Rh(111) under 3% of biaxial compression by PBEsol -> E_vac − EF 5.37 eV
RhAl (Pm-3m, No. 221), (100) surface, outer planes as cut: Rh/Al/Rh/Al at depths of 0.0/1.5/3.0/4.5 Å by optB88-vdW//rev-vdW-DF2 (remark: not checked against measurements) -> E_vac − EF 4.73 eV
CuAl (C2/m), (111) surface, outer planes as cut: Al2/Cu2/Al2/Cu at depths of 0.0/0.4/0.7/1.5 Å, axes: 12.1 × 4.1 × 6.9 Å by rev-vdW-DF2 (remark: not checked against measurements) -> E_vac − EF 4.43 eV
Cu (Fm-3m, No. 225), decohesion at a (111) layer of scandium atoms substituting for copper, 1 Sc per 4 primitive in-plane unit cells (planar density 4.52 × 10¹⁴ cm⁻²), electrically neutral cell, cleaved between layers initially 2.06 Å apart, Sc on the relaxed fracture surface by r²SCAN -> E_vac − EF (of the face with Sc) 3.14 eV